compound, functional, result
Mo Σ3(111) grain boundary with O substituted at the loose site (2× supercell), DFT (r2SCAN), segregation energy per defect -2.13 eV; grain boundary energy (GBE) 1.07 J m⁻²; excess volume ΔV/A 0.488 Å; resistance-area product 0.865 fΩ m²
Mo Σ3(112) with substitutional S at the expanded GB site, "LDA (Quantum ESPRESSO, on a learned potential's structure, mesh ang: 32)", segregation energy per defect -0.96 eV; grain boundary energy (GBE) -0.62 J m⁻²